Simulation summary

Compound  Space group  Theory  Result
AlCo4Zr  F-43m  DFT-r2SCAN  unscreened plasma frequency 3.30 eV; √⟨v_F²⟩ 2.15 ×10⁵ m/s; bulk resistivity × electron mean free path 10.7 ×10⁻¹⁶ Ω m²; degree of transport spin polarisation 11 %
NiMoP2  P6_3/mmc  DFT-HSE06  calculated band gap 0.0 eV
TaNb2Te2Se4  P3m1  r2SCAN+rVV10  formation energy -0.8 eV per atom
SnNb2Ta  P4/mmm  DFT-r2SCAN  interband contribution to ε2 at 0.5 eV 44; interband contribution to ε2 at 0.75 eV 40; interband contribution to ε2 at 1 eV 41; interband contribution to ε2 at 1.25 eV 42; interband contribution to ε2 at 1.5 eV 33; interband contribution to ε2 at 2 eV 25